Calculated properties

Calculations on Si replacing As at a full screw dislocation in gallium(III) arsenide (GaAs) (space group F-43m) (Burgers vector 1/2⟨110⟩, line along ⟨110⟩, core structure: glide set, reconstructed with a double period, one defect per 16.0 Å of line) with HSE06 on r2SCAN geometries (remark: the same calculation in r2SCAN missed its lab check in Si) yield a binding energy to the dislocation in charge state -1 (positive = attractive) of 0.54 eV.

With HSE06 on r2SCAN geometries, we obtain for B on Si's site at the Si core of the 90° Shockley partial in SiC (space group F-43m) (Burgers vector 1/6⟨112⟩, line along ⟨110⟩, glide plane (111), core structure: glide set, with the double-period reconstruction, one defect per 12.3 Å of line) (remark: the same calculation in r2SCAN missed its lab check in Si) a binding energy to the dislocation (positive = attractive) for a mid-gap Fermi level, charge state +1 at the core and -1 in the bulk of 2.05 eV, a binding energy to the dislocation in charge state +1 (positive = attractive) of 4.06 eV, a binding energy to the dislocation in charge state 0 (positive = attractive) of 2.05 eV and a binding energy to the dislocation in charge state -1 (positive = attractive) of 0.67 eV.

Calculations on interstitial Pd at the 30° Shockley partial in Si (space group Fd-3m) (Burgers vector 1/6⟨112⟩, line along ⟨110⟩, glide plane (111), core structure: glide set, with its core atoms paired along the line, one defect per 15.4 Å of line) with r²SCAN (remark: this method missed its lab check) yield a defect–dislocation binding energy at E_F = E_V + 0.14 eV, positive for attraction of 0.78 eV and a defect–dislocation binding energy at E_F = E_V + 0.73 eV, positive for attraction of 0.78 eV.